Calculated properties

- NbSi2 (P6222), Sb-on-Si substitution, Δμi ≤ 0 and vacancy E_f ≥ 0 as the only bounds on the rich limits, no limits from other compounds: PBEsol on r2SCAN geometries (remark: not checked against measurements) Sb impurity formation energy in the Nb-rich limit, referenced to bulk Sb 0.52 eV, Sb impurity formation energy in the Si-rich limit, referenced to bulk Sb 1.51 eV
- wurtzite GaN, Mn-on-Ga substitution adjacent to an In-on-Ga substitution, charge 0, spin 2, about Cs symmetry, nucleus: Ga with 4 N at 1.92 to 1.96 Å, 3.22 Å from the atom with the most spin, mean of 2 alike: HSE06 ⁶⁹Ga nuclear quadrupole coupling eQV_zz/h 3.26 MHz, electric field gradient asymmetry parameter 0.67, spin-up minus spin-down electron count in the atom's Voronoi cell 0.012 electrons, PAW-sphere s spin population of the atom 0.003 electrons, net p-electron spin within the atom's projector augmented-wave sphere 0.005 electrons, d-orbital spin population in the atom's PAW sphere 0.003 electrons